Computed values

rev-vdW-DF2 gives the reaction MoCl5* + Si* → MoCl4* + SiCl* on Si-terminated tetragonal MoSi2(112) (remark: this method missed its lab check; the surface itself rearranges; a lower path, on which other bonds change too, may exist; further bonds break past the saddle) an Ea relative to separately adsorbed reactants of 0.83 eV.
r²SCAN+rVV10//rev-vdW-DF2 gives the reaction Mo((CH3)3CN)2Cl2* + H* → Mo((CH3)3CN)2Cl* + HCl* on Mo(110) (remark: the same calculation in rev-vdW-DF2 missed its lab check; probably too high; only an estimate, as no saddle converged; the top lies below the separated reactants or products) an Ea relative to separately adsorbed reactants of 2.40 eV.
optB88-vdW//rev-vdW-DF2 predicts that the reaction RuCp2* + H* → Ru(Cp)* + CpH* on Ru(10-15) (remark: the same calculation in rev-vdW-DF2 missed its lab check; only an estimate, as no saddle converged) has an Ea relative to separately adsorbed reactants of 1.41 eV.
RPBE//rev-vdW-DF2 predicts that the reaction MoH2Cp2* + H* → MoH2(Cp)* + CpH* on Mo/N-terminated β-Mo2N(001) (remark: the saddle is only one stage's, and another may be higher; DFT didn't follow the whole path) has an Ea relative to separately adsorbed reactants of 1.41 eV.
rev-vdW-DF2 predicts that the reaction Ir(CH2CHCH2)2* + O* → Ir(CH2CHCH2)(CH2CCH2)* + OH* on Ir(211) (remark: this method missed its lab check) has an Ea relative to separately adsorbed reactants of 1.63 eV.
rev-vdW-DF2 predicts that the reaction CH3N(CH2)CHC(CH2)O* + O* → CH2N(CH2)CHC(CH2)O* + OH* on Cu(111) (remark: this method missed its lab check) has an Ea relative to separately adsorbed reactants of 0.54 eV.
r²SCAN+rVV10//rev-vdW-DF2 predicts that Al(CH₃)₃* + Ti(CH₃)Cl₃* -> Al(CH₃)₃Cl* + Ti(CH₃)Cl₂* on γ-TiAl(110) with Al termination (remark: the same calculation in rev-vdW-DF2 missed its lab check; close to its periodic image, so may depend on the cell's size; only an estimate, as no saddle converged; the slab's lower magnetic state isn't used; further bonds break past the saddle) has an Ea relative to separately adsorbed reactants of 1.35 eV.
RPBE//rev-vdW-DF2 predicts that the N₂H₄* + Cl* → NH₂NH* + HCl* step on the (111) surface of Ni (remark: probably too high; only an estimate, as no saddle converged) has an Ea relative to separately adsorbed reactants of 1.39 eV.
r²SCAN+rVV10//rev-vdW-DF2 predicts that the H₂O* + Cl* → HCl* + OH* step on the (110) surface of W (remark: the same calculation in rev-vdW-DF2 missed its lab check) has an Ea relative to separately adsorbed reactants of 1.66 eV.
r²SCAN+rVV10//rev-vdW-DF2 gives the reaction H2O* + Cl* → HCl* + OH* on Si-terminated TaSi2(10-12) (remark: the same calculation in rev-vdW-DF2 missed its lab check) an Ea relative to separately adsorbed reactants of 0.68 eV.
r²SCAN+rVV10//rev-vdW-DF2 predicts that the reaction Rh(chd)* + O* → Rh(cyclo[CH2CHCHCHCHCH])* + OH* on Rh(211) (chd: 1,3-cyclohexadiene) (remark: the same calculation in rev-vdW-DF2 missed its lab check; the slab's lower magnetic state isn't used) has an Ea relative to separately adsorbed reactants of 1.40 eV.